Calculations on AgCu$_{5}$ (space group P$\bar{6}$2m, no. 189) with DFT-r2SCAN yield a ρ$_{0}$ × λ (∥ c) of 7.852 10⁻¹⁶ Ω m².
Calculations on HfCdZn$_{4}$ (space group P4/mmm, no. 123) with DFT-PBEsol yield a ρ$_{0}$ × λ (∥ c) of 19.06 10⁻¹⁶ Ω m².
Calculations on Hf$_{2}$Pt$_{3}$Al (space group R$\bar{3}$m, no. 166) with DFT-r2SCAN yield a ρ$_{0}$ × λ (∥ c) of 13.57 10⁻¹⁶ Ω m².
With DFT-PBEsol, we obtain for HfTiN (space group P3m1, no. 156) a ρ$_{0}$ × λ (∥ c) of 8.065 10⁻¹⁶ Ω m².